Formula & Symmetry & Case & Method & Remark & Result \\
\hline
ordered Mo$_{3}$Ga$_{0.5}$Al$_{0.5}$ & Pm$\bar{3}$ & neutral Al-on-Ga antisite, 32-atom host supercell, chemical potentials taken from the elemental phases & SevenNet-l3i5 (machine-learned potential) & - & ΔE$_{f}$ -0.27 eV \\
SnMn$_{3}$ & P6$_{3}$/mmc & (0001)-oriented surface, 8.6 Å thick layer & SevenNet-l3i5 (machine-learned potential) & - & surface energy 1.25 J/m² \\
Ge4STeSe2 & - & sheet & revTPSS & doubtful & E$_{vac}$ − E$_{VBM}$ 4.14 eV \\
elemental iron & - & (111) thin film, thickness of about 8 Å, with substitution of the outermost Fe by Mn & DFT-PBE & - & spin polarization around the Fermi energy -21.63 %; max. atomic spin moment m$_{s}$ 3.901 μB \\